DFT results

## CoAu2In2 (P-3m1)
PET-OMat-S (machine-learned potential) results
formation energy from the elements: 0.1 eV atom⁻¹

## C3H3IN2O3 (P21/m)
HSE06+D3(BJ) results
remark: without LO-TO splitting
maximum zone-center phonon frequency (no LO-TO splitting): 3214 cm-1

## Pb5S2SeTe2 (I4mm, tetragonal)
HSE results
calculated smallest valence-to-conduction band gap at the same k-point: 1.032 eV

## Mo2Cr2C3 (C2/m), +1.5% uniaxial strain along [010]
DFT-LDA results
electronic DOS in a window of about ±0.2 eV centered on the Fermi energy: 0.710 states/eV per atom

## AgNCO (P-1, triclinic)
SevenNet-l3i5 (machine-learned potential) results
remark: doubtful: it includes the strain energy of another functional's geometry
total-energy difference E − E(ordered Cmcm): 1.250 meV/atom

## intermetallic SrMg2Pt (Cmcm, orthorhombic)
r²SCAN results
calculated density: 5.532 g/cc
average nearest-neighbor distance: 2.852 Å
lattice parameter a: 4.337 Å
b-axis lattice constant: 11.29 Å
c-axis length: 8.122 Å
mean bond length between the Pt site and its 9 nearest neighbours: 2.915 Å

## Cd5Zn3Se4Te4 (Cm, monoclinic)
GGA-PBEsol results
remark: doubtful: the gap is so narrow that the bands may be crossed or inverted
calculated smallest valence-to-conduction band gap at the same k-point: 0.130 eV

## CaAg6Si2 (calcium silver silicide) (P4/mmm, tetragonal)
r²SCAN results
remark: doubtful
Hill-averaged shear modulus GH: 32.84 GPa
E_Hill: 87.90 GPa
stiffness matrix element C12: 56.02 GPa
stiffness matrix element C33: 129.9 GPa
Hill-averaged Poisson ratio: 0.338
longitudinal wave velocity of the polycrystalline aggregate: 4.238 km s⁻¹

## TiCoGe (titanium cobalt germanide) (P63/mmc, hexagonal)
MACE-MPA-0 (machine-learned potential) results
wavenumber of the lowest-lying optical phonon at the Brillouin zone centre (negative if imaginary): -85.31 cm-1

## Ge2Sn3ZnO6 (P4mm, tetragonal), at 2 GPa
DFT-LDA results
calculated energy band gap: 0.6 eV

## NaYIn2I6 (sodium yttrium indium iodide) (R3, rhombohedral)
r²SCAN results
formation energy from the elements: -1.3 eV atom⁻¹

## LaFe4Al8 (I4/mmm), at 5 GPa
r²SCAN results
total magnetic moment per atom: 0.5 μB/atom

## intermetallic Fe4Co4PtNi (Amm2, orthorhombic)
GGA-PBEsol results
total magnetic moment per atom: 1.7 μB/atom

## AlB2-type MnB2 (P6/mmm)
MS-PBEl results
remark: not the ground state
electronic DOS in a window of about ±0.2 eV centered on the Fermi energy: 0.301 states/eV per atom
mean magnitude of the group velocity on the Fermi surface: 5.039 10⁵ m/s
near-EF spin polarization: 8.19 %
largest on-site spin moment: 1.963 μ_B
expt.: ordered moment 2.6 μB (for Mn, 77 K)

## intermetallic Fe4Pt (I4/m, tetragonal)
GGA-PBEsol results
total magnetic moment per atom: 2.2 μB/atom

## SiO2 (Fd-3m), +4.5% uniaxial strain along [111]
r²SCAN results
lattice parameter a: 7.459 Å
calculated density: 1.927 g/cc
average nearest-neighbor distance: 1.613 Å
shortest O nearest-neighbour distance: 1.608 Å
longest center-to-vertex distance in the O coordination polyhedron: 1.638 Å
average strain perpendicular to the loading direction: -1.160 %
expt.: unstrained SiO2 (high cristobalite (cubic), Fd-3m): a = 7.13 Å (high-temperature form, called alpha in source); unstrained SiO2 (β-cristobalite (high), Fd-3m): density 2.2 g/cm³ (high-temperature phase)

## intermetallic Ta2MoOs (Fm-3m, cubic), +4.5% biaxial strain in the (111) plane
GGA-PBEsol results
volume per atom: 17 Å^3/atom

## ZrGeO4 (Cmmm, orthorhombic)
SCAN results
electron effective mass: 0.39 m_0

## CoPtNi6Si8 (cobalt platinum nickel silicide) (Pm, monoclinic)
r²SCAN results
electronic DOS in a window of about ±0.4 eV centered on the Fermi energy: 0.257 states/eV per atom

## Ta2SiC (P63/mmc, hexagonal)
GGA-PBEsol results
volume per atom: 14 Å^3/atom

## Bi2RuAlO6 (bismuth ruthenium aluminum oxide) (R-3, rhombohedral)
r²SCAN results
formation energy from the elements: -1.7 eV atom⁻¹

## intermetallic Nb11W (Immm, orthorhombic), +1.5% uniaxial strain along [010]
r²SCAN results
calculated energy band gap: 0.0 eV

## KRuBi2O6 (potassium ruthenium bismuth oxide) (R3, rhombohedral), -3.6% biaxial strain in the (0001) plane, other dimensions held
GGA-PBEsol results
total magnetic moment per atom: 0.1 μB/atom

## intermetallic IrCu3Al4 (Cmmm, orthorhombic)
MACE-MPA-0 (machine-learned potential) results
Hill-averaged shear modulus GH: 43.72 GPa
E_Hill: 119.6 GPa
Hill-averaged Poisson ratio: 0.368
longitudinal wave velocity of the polycrystalline aggregate: 5.228 km s⁻¹
transverse wave speed cT in a polycrystalline solid: 2.386 km s⁻¹
Debye temperature ΘD from the average sound velocity: 338.2 K